DFT results

SnLi2Pb (Fm-3m, cubic) | PBE0 | theoretical band gap Eg 0.00 eV
Ge3Si (P3m1, trigonal), uniaxial strain ∥ [0001]: -0.5% | HSE06 | theoretical band gap Eg 0.58 eV
MgTe (P63/mmc, hexagonal) | HSE06@PBE | theoretical band gap Eg 1.31 eV [measured: MgTe (phase not stated): band gap = 3.49 eV]
GaAlAsSb (R3m), +0.8% biaxial strain in the (0001) plane | LDA | theoretical band gap Eg 0.00 eV
In3AlO6 (R3, rhombohedral), under biaxial strain of -2% in the (10-10) plane | LDA | theoretical band gap Eg 1.49 eV
InNi4 (P-6m2, hexagonal), using the Cu4In cell parameters | PBEsol | theoretical band gap Eg 0.00 eV
WMo3S4Te4 (P3m1), -0.75% uniaxial strain along [11-20] | PBE | theoretical band gap Eg 0.00 eV
PbAg2GeTe4 (Ama2, orthorhombic) | HSE06@PBE | theoretical band gap Eg 1.01 eV
BaMg2P2 (P-3m1), +0.75% biaxial strain in the (0001) plane | HSE06@PBE | theoretical band gap Eg 1.81 eV
HfZr3O8 (C222) | HSE06 | theoretical band gap Eg 5.66 eV
PbGeCl4 (R-3m, rhombohedral) | PBEsol | theoretical band gap Eg 2.88 eV
InP (R-3m, rhombohedral) | PBE0 | theoretical band gap Eg 1.91 eV [measured: InP (phase not stated): band gap = 1.42 eV (at low temperature)]
Ti6CN5 (C2/m, monoclinic) | optB88-vdW | theoretical band gap Eg 0.00 eV
GeSiO4 (P-3m1, trigonal), under 2 GPa pressure | PBEsol | theoretical band gap Eg 3.45 eV
BaTi2HfO6 (P4/mmm), at 16 GPa | revTPSS | theoretical band gap Eg 0.00 eV
AlGaIn2N4 (P3m1, trigonal) | HSE06@PBE | theoretical band gap Eg 1.38 eV